{"formula": "GexAg1−xS (x = 0.875)", "sg": "Pnma", "case": "random-alloy phase", "xc": "r²SCAN+rVV10", "E_mix [meV/atom]": 24.9, "alloy interaction parameter [eV per shared site]": 0.456, "net magnetic spin moment μ_spin [μB per atom]": 0.00, "density [g/cm^3]": 4.39, "volume expansion relative to Vegard's rule [%]": -0.1}
{"formula": "CdxZn1−xSe (x = 0.114)", "sg": "P63mc", "case": "random-alloy phase", "xc": "r²SCAN+rVV10", "E_mix [meV/atom]": 5.6, "alloy interaction parameter [eV per shared site]": 0.110, "density [g/cm^3]": 5.39, "volume expansion relative to Vegard's rule [%]": -0.1}
{"formula": "Mo3.75V1.25Si3", "sg": "I4/mcm", "case": "random alloy", "xc": "r²SCAN", "E_mix [meV/atom]": -15.4, "alloy interaction parameter [eV per shared site]": -0.132, "density [g/cm^3]": 7.59, "volume expansion relative to Vegard's rule [%]": 0.2}
{"formula": "BixSc1−xFeO3 (x = 0.5)", "sg": "R3c", "case": "random-alloy phase", "xc": "r²SCAN+U", "E_mix [meV/atom]": 43.0, "alloy interaction parameter [eV per shared site]": 0.860, "net magnetic spin moment μ_spin [μB per atom]": 0.00, "density [g/cm^3]": 6.58, "volume expansion relative to Vegard's rule [%]": -0.4}
{"formula": "InP1−xAsx (x = 0.511)", "sg": "F-43m", "case": "random-alloy phase", "xc": "r²SCAN+rVV10", "E_mix [meV/atom]": 3.9, "alloy interaction parameter [eV per shared site]": 0.031, "density [g/cm^3]": 5.21, "volume expansion relative to Vegard's rule [%]": -0.1}
{"formula": "ScxY1−xAl3 (x = 0.5)", "sg": "Pm-3m", "case": "random-alloy phase", "xc": "r²SCAN", "E_mix [meV/atom]": 8.3, "alloy interaction parameter [eV per shared site]": 0.133, "density [g/cm^3]": 3.39, "volume expansion relative to Vegard's rule [%]": 0.2}
{"formula": "ZrxSc1−xGe2 (x = 0.25)", "sg": "Cmcm", "case": "random-alloy phase", "xc": "r²SCAN", "E_mix [meV/atom]": -7.4, "alloy interaction parameter [eV per shared site]": -0.119, "density [g/cm^3]": 6.09, "volume expansion relative to Vegard's rule [%]": -0.2}
{"formula": "Zn2MoO4(Se0.7Te0.3O3)", "sg": "P21", "case": "random-alloy phase", "xc": "r²SCAN", "E_mix [meV/atom]": -0.5, "alloy interaction parameter [eV per shared site]": -0.026, "density [g/cm^3]": 4.67, "volume expansion relative to Vegard's rule [%]": 0.0}
{"formula": "Ir1−xAlx (x = 0.508)", "sg": "Fm-3m", "case": "random-alloy phase", "xc": "r²SCAN", "E_mix [meV/atom]": -585.5, "alloy interaction parameter [eV per shared site]": -2.343, "density [g/cm^3]": 12.52, "volume expansion relative to Vegard's rule [%]": -4.6}
{"formula": "MnAl0.25Mg0.75Ge", "sg": "P4/nmm", "case": "random alloy", "xc": "r²SCAN", "E_mix [meV/atom]": 25.2, "alloy interaction parameter [eV per shared site]": 0.402, "net magnetic spin moment μ_spin [μB per atom]": 0.00, "density [g/cm^3]": 4.94, "volume expansion relative to Vegard's rule [%]": 1.5}
{"formula": "Ba0.65Ca0.35MoO4", "sg": "I41/a", "case": "random alloy", "xc": "r²SCAN", "E_mix [meV/atom]": 21.3, "alloy interaction parameter [eV per shared site]": 0.561, "density [g/cm^3]": 4.73, "volume expansion relative to Vegard's rule [%]": 0.3}
{"formula": "ZnxCd1−xTiO3 (x = 0.25)", "sg": "R-3", "case": "random-alloy phase", "xc": "r²SCAN", "E_mix [meV/atom]": 10.1, "alloy interaction parameter [eV per shared site]": 0.269, "density [g/cm^3]": 5.70, "volume expansion relative to Vegard's rule [%]": 0.2}